DFT results

| formula | case | functional | remark | shortest F–Al bond length to the surface [angstrom] | max. F-Al bond length (adsorbate-substrate) [angstrom] | height along the surface normal, measured from the adsorbate-free slab's topmost heavy atom [angstrom] |
|---|---|---|---|---|---|---|
| amorphous Al2O3 with 7.2 F atoms/nm² | F atom (bonded to 3 Al of the surface) of reacted HF (split into F (on Al) and H (on O)), 0.90 nm⁻² coverage | r2SCAN+rVV10 | one small patch, and a learned potential made the glass; the surface is metastable, as it has a lower form; other products may be lower | 1.85 | 2.13 | -4.1 |